DFT results

[DFT (r2SCAN)] alpha-lead(IV) oxide [Pbcn], neutral hydrogen in an interstitial position, 24-atom supercell, Pb-rich conditions: formation energy E_f = -1.28 eV
[PET-OMat-S (machine-learned potential)] rhombohedral TiCrC₂ [R3̄m], neutral titanium monovacancy, pure-element reservoirs, 28-atom supercell: formation energy E_f = 5.11 eV